DFT results

GaZrY [P63/mmc]
functional: r2SCAN
average volume per atom: 22.9 Å³ per atom

Al4Ni15Ti [P4/mmm]
functional: r2SCAN
average volume per atom: 11.0 Å³ per atom